Calculated properties

Formula  Case  Functional  Remark  ⁶⁹Ga isotropic hyperfine coupling constant [MHz]  ⁶⁹Ga principal hyperfine coupling (smallest in magnitude) [MHz]  Principal value of A(⁶⁹Ga) with the second-largest magnitude [MHz]  ⁶⁹Ga hyperfine principal value (largest in magnitude) [MHz]
a-InGaZnO4 at a low density of 5.24 g/cm³  Ga atom (neighbours O at 1.86, 1.86, 1.91 and 1.92 Å; nearest metal Ga at 2.97 Å; 5.27 Å from the defect) at an O vacancy (charge +1; the missing O was bonded to 1 In and 2 Zn; nearest metals Zn at 1.7 Å, In at 2.2 Å, Zn at 2.3 Å, Zn at 3.7 Å and In at 4.0 Å)  LAK on r2SCAN geometries  not checked against measurements; a learned potential made the glass; the isotropic part lacks core polarization; this form is never the stable one in HSE06  26.8  25.7  26.1  28.8
non-crystalline Ga2O3  Ga atom (neighbours O at 1.80, 1.90 and 1.91 Å; H at 1.92 Å; nearest metal Ga at 2.77 Å; 1.62 Å from the defect) with the most spin in its sphere at an O vacancy holding one H (charge 0; as H on metal; the missing O was bonded to 4 Ga; nearest metals Ga at 1.6 Å, Ga at 2.0 Å, Ga at 2.2 Å, Ga at 2.2 Å and Ga at 3.3 Å)  HSE06 on r2SCAN geometries  not checked against measurements; a learned potential made the glass; it may ionize in a larger cell; this method's Ga and In couplings were 30 to 70% too small in two measured radicals; the isotropic part lacks core polarization; this form is never the stable one in HSE06  2010  1951  1952  2128
amorphous Ga-Zn oxide (Ga:Zn = 5:1)  Ga atom (neighbours O at 1.84, 1.84, 1.86 and 1.88 Å; nearest metal Ga at 3.01 Å; 4.28 Å from the defect) at interstitial H (charge 0; as H on metal; nearest metals Zn at 1.8 Å, Zn at 2.3 Å, Ga at 2.5 Å, Ga at 2.9 Å and Ga at 3.1 Å)  HSE06 on r2SCAN geometries  a learned potential made the glass; this method's Ga and In couplings were 30 to 70% too small in two measured radicals; the isotropic part lacks core polarization; this form is never the stable one in HSE06  34.5  32.0  32.2  39.4
amorphous indium gallium oxide with an atomic In:Ga ratio of 1:5  Ga atom (neighbours O at 1.82, 1.84, 1.85 and 1.85 Å; nearest metal Ga at 3.01 Å; 4.63 Å from the defect) at an O vacancy (charge +1; the missing O was bonded to 1 In and 2 Ga; nearest metals Ga at 1.9 Å, In at 2.2 Å, Ga at 2.4 Å, Ga at 3.4 Å and Ga at 3.7 Å)  LAK on r2SCAN geometries  not checked against measurements; a learned potential made the glass; the isotropic part lacks core polarization; this form is never the stable one in HSE06  53.5  51.6  51.8  57.2